crystal & symmetry & case & theory & remark & calculated minimum vertical gap between the valence and conduction bands [eV] & experiment \\
\hline
rhombohedral zinc orthogermanate & - & - & BEEF-vdW & - & 2.06 & band gap = 4.68 eV \\
Tl4CdI6 & P4/mnc & on the r2SCAN+rVV10 structure & B3LYP & it relaxed far from the starting structure & 3.08 & band gap = 2.8 eV \\